At the HSE level, H in an interstitial position neighboring H in an interstitial position in rhombohedral lanthanum aluminum oxide (space group R-3c) (in its lowest form at each charge) (remark: rough, as the host's stress is far from linear; it may have changed its form; not checked against measurements) shows an E_form(ε_biax = -2%) − E_form(ε_biax = 0), (001) plane, q = 0 of 235 meV and a ΔE_form (+1% strain, uniaxial stress ∥ [100], q = 0, most stable orientation) of -36 meV.